r²SCAN+rVV10 gives a surface Zr atom (bonded to 6 O, and to N of the adsorbate; 1.3 Å below the adsorbate-free surface's top heavy atom) beside intact adsorbed (3-aminopropyl)triethoxysilane on hydroxylated m-ZrO₂(1̄11) slab with 4.5 bridge-bonded OH per nm² of surface (surface coverage 0.75 nm⁻²) (remark: a bond of the surface opens) a length of the shortest zirconium–oxygen bond of 2.06 Å, a maximum bond distance r_max(Zr–O) of 2.27 Å and a Zr(surface)-N(adsorbate) bond distance of 2.38 Å.